DFT results

crystal	system	method	remark	result
a free-standing (111) film of 5 cation layers cut from cubic P-43m HfO2	with 1 HF taken up on each face per 44 Å² cell	one-shot HSE06 on r2SCAN+rVV10 orbitals and geometries	not checked against measurements; the film left that phase as it relaxed, and what it became depends on the search; the bare film was held to its symmetry	average adsorption energy E_ads per HF molecule, referenced to the clean slab (negative if favourable) -2.396 eV
vacuum-separated Hf0.5Zr0.5O2 (001) slab containing 2 cation planes and constructed from the non-centrosymmetric orthorhombic structure (space group Pca2_1)	polar axis along c, alternating Hf and Zr planes, 1 OH⁻ adsorbed on the positive surface and 1 H⁺ on the negative surface per 26 Å² cell	r2SCAN+rVV10	not checked against measurements; it may have no barrier to the lower form; rough, as the bare film leaves this phase; only metastable	E(products) − E(reactants) per pair of charges put on the faces when the bare slab takes up H2O -0.950 eV
a free-standing (111) film of 8 cation layers cut from polar orthorhombic (Pca21) ZrO2	polar axis c, with 4 H2O taken up on each face per 46 Å² cell	LDA on r2SCAN+rVV10 geometries	the same calculation in r2SCAN+rVV10 missed its lab check; includes the effect of the field from its faces' net charge	average adsorption energy E_ads per H2O molecule, referenced to the clean slab (negative if favourable) -1.523 eV